Compound, Space group, Case, Functional, Remark, Effective mass of electrons [m_0], experiment
LaSb2FeO6, R3, -, PBE, doubtful, 6.39, -
AlB7N8, #35, -, PBE+D3(BJ), doubtful, 0.79, -
CuAu-ordered AlInAs2, P-4m2, "+1.6% uniaxial strain along [110], other dimensions held", PBE, -, 0.05, -
Zr2N2O, I4/mmm, -, PBE, doubtful, 0.34, -
Zn3SeTe2, #156, -, LDA, -, 0.09, -
AlScN2, #123, -0.8% (110) biaxial strain, r2SCAN, -, 0.28, -
Al3GaAsSb3, #8, "(100) in-plane biaxial strain of +2%, no out-of-plane cell relaxation", LDA, doubtful: the gap is so narrow that the bands may be inverted, 0.04, -
NaPF6, #225, -, PBE, -, 0.67, -
NbNaSe2, #194, "(0001) in-plane biaxial strain of +2.4%, no out-of-plane cell relaxation", r2SCAN, -, 0.60, -
β-Si3N4, -, uniaxial strain ∥ [0001]: -0.5%, LDA, -, 0.49, "Si3N4 (amorphous): electron mass = 0.5 m_e (film, approximate value)"
HfSi7C8, #6, -, GFN1-xTB (tight binding), -, 3.61, -
WMoO6, #99, +1.2% (110) biaxial strain, WC, "doubtful: the cells may differ in a second way, such as a distortion that only some of them made, so their differences needn't come from the stated change", 0.44, -
moschelite (HgI), -, -, LDA, -, 0.19, -
8H-SiC, -, "uniaxial [0001] strain of -4.5%, laterally clamped", GFN1-xTB (tight binding), -, 0.54, "unstrained SiC (α, P63mc): electron mass = 0.62 m_e (weighted average over directions)"
GeSi2N4, #11, -, GFN1-xTB (tight binding), -, 0.98, -
CdBaAsF, #129, keeping the BaCdSbF lattice, PBEsol, -, 0.23, -